Relaxed structures from a DFT study of the reaction Sb(CH3)3(g) → Sb(CH3)2* + CH3* (dissociative adsorption) at the two atoms of one dimer (bare As and bare As) on clean InAs(001)-β2(2×4)

They can include metastable forms and reference structures, such as a clean host or a free molecule. Learned potentials proposed many of the starting structures, and made any amorphous part.

A slab (As56C3H33In44Sb), relaxed in r2SCAN+rVV10 with the first 56 atoms held:
137
Lattice="17.2042 0 0 0 17.2042 0 0 0 27.5" pbc="T T F"
H 0.987 0 6
H 3.314 0 6
H 7.615 0 6
H 9.589 0 6
H 11.916 0 6
H 16.217 0 6
H 3.314 4.301 6
H 5.288 4.301 6
H 7.615 4.301 6
H 11.916 4.301 6
H 13.89 4.301 6
H 16.217 4.301 6
H 0.987 8.602 6
H 3.314 8.602 6
H 7.615 8.602 6
H 9.589 8.602 6
H 11.916 8.602 6
H 16.217 8.602 6
H 3.314 12.903 6
H 5.288 12.903 6
H 7.615 12.903 6
H 11.916 12.903 6
H 13.89 12.903 6
H 16.217 12.903 6
As 2.15 0 6.994
As 6.452 0 6.994
As 10.753 0 6.994
As 15.054 0 6.994
As 2.15 4.301 6.994
As 6.452 4.301 6.994
As 10.753 4.301 6.994
As 15.054 4.301 6.994
As 2.15 8.602 6.994
As 6.452 8.602 6.994
As 10.753 8.602 6.994
As 15.054 8.602 6.994
As 2.15 12.903 6.994
As 6.452 12.903 6.994
As 10.753 12.903 6.994
As 15.054 12.903 6.994
In 2.15 2.15 8.514
In 6.452 2.15 8.514
In 10.753 2.15 8.514
In 15.054 2.15 8.514
In 2.15 6.452 8.514
In 6.452 6.452 8.514
In 10.753 6.452 8.514
In 15.054 6.452 8.514
In 2.15 10.753 8.514
In 6.452 10.753 8.514
In 10.753 10.753 8.514
In 15.054 10.753 8.514
In 2.15 15.054 8.514
In 6.452 15.054 8.514
In 10.753 15.054 8.514
In 15.054 15.054 8.514
As 12.897 2.107 9.965
As 4.323 2.184 10.024
As 0.05 2.253 9.965
As 8.62 2.293 10.03
As 8.621 6.345 10.029
As 4.323 6.422 10.026
As 12.892 10.701 9.969
As 0.049 10.848 9.967
As 4.323 10.795 10.026
As 8.626 10.819 10.039
As 4.323 15.049 10.025
As 8.618 14.956 10.022
As 12.972 6.423 10.138
As 17.191 6.407 10.125
As 17.192 15.022 10.129
As 12.973 15.05 10.124
In 8.7 0.024 11.335
In 4.372 8.608 11.443
In 8.799 8.566 11.409
In 4.381 0.016 11.472
In 13.339 0.073 11.546
In 16.966 0.128 11.475
In 16.918 8.713 11.458
In 4.433 4.3 11.633
In 13.205 8.669 11.588
In 13.193 12.79 11.557
In 4.408 12.929 11.614
In 13.046 4.146 11.654
In 17.093 4.226 11.697
In 17.113 12.833 11.686
In 8.687 12.892 11.676
In 8.765 4.338 11.758
As 2.09 0.022 12.846
As 6.574 0.026 12.844
As 2.065 8.587 12.811
As 6.578 8.621 12.813
As 10.951 17.16 12.768
As 10.951 8.341 12.957
As 15.092 3.414 13.248
As 2.239 4.296 13.197
As 15.131 9.504 13.244
As 15.107 12.007 13.247
As 2.23 12.932 13.195
As 10.91 12.956 13.192
As 15.169 0.912 13.267
As 6.545 4.306 13.303
As 10.896 4.376 13.309
As 6.528 12.975 13.292
In 10.441 10.565 14.11
In 10.279 2.009 14.211
In 2.904 2.001 14.337
In 2.861 6.609 14.308
In 2.778 10.594 14.29
In 2.892 15.242 14.327
In 10.176 15.246 14.335
In 6.297 10.59 14.504
In 6.471 6.694 14.583
In 6.573 1.933 14.654
In 6.553 15.353 14.672
In 11.55 6.564 15.149
As 8.559 9.821 15.836
As 8.779 7.364 15.853
As 8.717 1.314 16.176
As 4.429 7.387 16.225
As 4.361 9.868 16.217
As 4.478 1.259 16.251
As 4.455 15.977 16.256
As 8.648 16.047 16.266
H 8.53 13.048 16.648
H 6.967 12.429 17.255
C 8 12.662 17.519
C 8.361 7.006 17.752
H 8.409 5.923 17.879
H 7.365 7.356 18.012
Sb 8.98 10.863 18.224
H 8.019 13.418 18.304
H 9.111 7.471 18.392
H 6.406 9.943 18.456
C 7.195 10.107 19.188
H 7.413 9.185 19.723
H 6.874 10.87 19.899

A slab (As56C3H33In44Sb), relaxed in r2SCAN+rVV10 with the first 56 atoms held:
137
Lattice="17.2042 0 0 0 17.2042 0 0 0 27.5" pbc="T T F"
H 0.987 0 6
H 3.314 0 6
H 7.615 0 6
H 9.589 0 6
H 11.916 0 6
H 16.217 0 6
H 3.314 4.301 6
H 5.288 4.301 6
H 7.615 4.301 6
H 11.916 4.301 6
H 13.89 4.301 6
H 16.217 4.301 6
H 0.987 8.602 6
H 3.314 8.602 6
H 7.615 8.602 6
H 9.589 8.602 6
H 11.916 8.602 6
H 16.217 8.602 6
H 3.314 12.903 6
H 5.288 12.903 6
H 7.615 12.903 6
H 11.916 12.903 6
H 13.89 12.903 6
H 16.217 12.903 6
As 2.15 0 6.994
As 6.452 0 6.994
As 10.753 0 6.994
As 15.054 0 6.994
As 2.15 4.301 6.994
As 6.452 4.301 6.994
As 10.753 4.301 6.994
As 15.054 4.301 6.994
As 2.15 8.602 6.994
As 6.452 8.602 6.994
As 10.753 8.602 6.994
As 15.054 8.602 6.994
As 2.15 12.903 6.994
As 6.452 12.903 6.994
As 10.753 12.903 6.994
As 15.054 12.903 6.994
In 2.15 2.15 8.514
In 6.452 2.15 8.514
In 10.753 2.15 8.514
In 15.054 2.15 8.514
In 2.15 6.452 8.514
In 6.452 6.452 8.514
In 10.753 6.452 8.514
In 15.054 6.452 8.514
In 2.15 10.753 8.514
In 6.452 10.753 8.514
In 10.753 10.753 8.514
In 15.054 10.753 8.514
In 2.15 15.054 8.514
In 6.452 15.054 8.514
In 10.753 15.054 8.514
In 15.054 15.054 8.514
As 12.897 2.111 9.967
As 4.324 2.188 10.026
As 0.05 2.252 9.964
As 8.621 2.299 10.03
As 8.623 6.342 10.03
As 4.323 6.417 10.026
As 12.892 10.692 9.97
As 0.049 10.849 9.968
As 4.322 10.792 10.024
As 8.627 10.816 10.038
As 8.618 14.962 10.02
As 4.322 15.053 10.023
As 12.972 6.421 10.142
As 17.192 6.409 10.126
As 17.192 15.02 10.13
As 12.975 15.055 10.122
In 8.703 0.03 11.333
In 4.366 8.603 11.44
In 8.8 8.563 11.408
In 4.38 0.019 11.472
In 13.342 0.076 11.546
In 16.969 0.127 11.475
In 16.922 8.715 11.46
In 13.205 12.79 11.542
In 4.441 4.301 11.642
In 13.205 8.664 11.596
In 4.402 12.929 11.605
In 13.044 4.146 11.662
In 17.094 4.225 11.696
In 17.117 12.832 11.69
In 8.685 12.895 11.666
In 8.77 4.339 11.767
As 2.092 0.024 12.849
As 6.576 0.031 12.842
As 2.066 8.596 12.817
As 6.574 8.607 12.8
As 10.952 17.17 12.767
As 10.945 8.336 12.969
As 15.096 3.413 13.25
As 2.241 4.296 13.196
As 15.133 9.503 13.246
As 15.105 12.007 13.245
As 2.235 12.928 13.2
As 10.922 12.971 13.16
As 15.173 0.912 13.268
As 6.553 4.311 13.317
As 10.896 4.376 13.327
As 6.524 12.975 13.273
In 10.472 10.588 14.083
In 10.274 2.006 14.228
In 2.906 2.002 14.341
In 2.858 6.61 14.305
In 2.797 10.595 14.304
In 2.896 15.24 14.324
In 10.185 15.246 14.32
In 6.31 10.585 14.476
In 6.474 6.706 14.596
In 6.579 1.929 14.661
In 6.55 15.347 14.656
In 11.512 6.574 15.182
As 8.578 9.899 15.811
As 8.747 7.436 15.9
As 8.716 1.275 16.189
As 4.423 7.381 16.226
As 4.394 9.86 16.219
As 4.481 1.253 16.251
As 4.462 15.973 16.252
As 8.651 16.002 16.258
H 7.535 12.921 16.631
H 10.234 12.728 16.734
H 6.263 12.139 17.616
C 7.273 12.546 17.622
H 11.307 11.659 17.684
C 10.396 12.256 17.703
C 8.278 7.142 17.797
H 8.237 6.062 17.943
H 7.307 7.574 18.033
Sb 8.691 11.016 18.199
H 7.337 13.365 18.339
H 9.047 7.565 18.441
H 10.487 13.03 18.465

A slab (As56C3H33In44Sb), relaxed in r2SCAN+rVV10 with the first 56 atoms held:
137
Lattice="17.2042 0 0 0 17.2042 0 0 0 27.5" pbc="T T F"
H 0.987 0 6
H 3.314 0 6
H 7.615 0 6
H 9.589 0 6
H 11.916 0 6
H 16.217 0 6
H 3.314 4.301 6
H 5.288 4.301 6
H 7.615 4.301 6
H 11.916 4.301 6
H 13.89 4.301 6
H 16.217 4.301 6
H 0.987 8.602 6
H 3.314 8.602 6
H 7.615 8.602 6
H 9.589 8.602 6
H 11.916 8.602 6
H 16.217 8.602 6
H 3.314 12.903 6
H 5.288 12.903 6
H 7.615 12.903 6
H 11.916 12.903 6
H 13.89 12.903 6
H 16.217 12.903 6
As 2.15 0 6.994
As 6.452 0 6.994
As 10.753 0 6.994
As 15.054 0 6.994
As 2.15 4.301 6.994
As 6.452 4.301 6.994
As 10.753 4.301 6.994
As 15.054 4.301 6.994
As 2.15 8.602 6.994
As 6.452 8.602 6.994
As 10.753 8.602 6.994
As 15.054 8.602 6.994
As 2.15 12.903 6.994
As 6.452 12.903 6.994
As 10.753 12.903 6.994
As 15.054 12.903 6.994
In 2.15 2.15 8.514
In 6.452 2.15 8.514
In 10.753 2.15 8.514
In 15.054 2.15 8.514
In 2.15 6.452 8.514
In 6.452 6.452 8.514
In 10.753 6.452 8.514
In 15.054 6.452 8.514
In 2.15 10.753 8.514
In 6.452 10.753 8.514
In 10.753 10.753 8.514
In 15.054 10.753 8.514
In 2.15 15.054 8.514
In 6.452 15.054 8.514
In 10.753 15.054 8.514
In 15.054 15.054 8.514
As 12.897 2.108 9.965
As 4.323 2.184 10.024
As 0.05 2.252 9.964
As 8.621 2.295 10.029
As 8.622 6.345 10.029
As 4.324 6.423 10.026
As 12.893 10.699 9.969
As 0.049 10.849 9.967
As 4.323 10.794 10.027
As 8.626 10.819 10.039
As 4.323 15.049 10.025
As 8.618 14.956 10.022
As 12.973 6.425 10.139
As 17.192 6.408 10.125
As 17.192 15.022 10.129
As 12.974 15.05 10.125
In 8.7 0.026 11.334
In 4.374 8.608 11.445
In 8.804 8.566 11.408
In 4.378 0.017 11.472
In 13.339 0.074 11.546
In 16.967 0.129 11.475
In 16.921 8.713 11.457
In 4.434 4.301 11.633
In 13.21 8.67 11.59
In 13.195 12.788 11.557
In 4.408 12.929 11.613
In 13.047 4.148 11.653
In 17.092 4.226 11.696
In 17.114 12.834 11.685
In 8.69 12.892 11.676
In 8.768 4.338 11.759
As 2.09 0.025 12.849
As 6.573 0.028 12.842
As 2.067 8.59 12.812
As 6.582 8.621 12.812
As 10.95 17.161 12.767
As 10.954 8.343 12.959
As 15.093 3.414 13.248
As 2.241 4.297 13.196
As 15.136 9.505 13.245
As 15.109 12.008 13.246
As 2.231 12.933 13.195
As 10.912 12.956 13.191
As 15.17 0.913 13.267
As 6.546 4.307 13.301
As 10.899 4.376 13.31
As 6.529 12.976 13.29
In 10.44 10.566 14.115
In 10.279 2.01 14.213
In 2.907 2.003 14.34
In 2.862 6.61 14.307
In 2.781 10.597 14.293
In 2.894 15.242 14.325
In 10.177 15.246 14.333
In 6.297 10.591 14.502
In 6.473 6.694 14.582
In 6.576 1.933 14.652
In 6.554 15.353 14.668
In 11.546 6.565 15.144
As 8.556 9.82 15.839
As 8.779 7.363 15.853
As 8.716 1.312 16.177
As 4.431 7.388 16.225
As 4.365 9.869 16.218
As 4.482 1.258 16.25
As 4.458 15.978 16.254
As 8.648 16.045 16.264
H 8.569 13.049 16.67
H 6.993 12.446 17.258
C 8.026 12.663 17.533
C 8.358 7.004 17.751
H 8.404 5.921 17.876
H 7.361 7.354 18.009
Sb 8.978 10.848 18.233
H 8.048 13.413 18.324
H 9.107 7.468 18.392
H 6.39 9.971 18.456
C 7.182 10.111 19.189
H 7.384 9.179 19.712
H 6.876 10.87 19.911
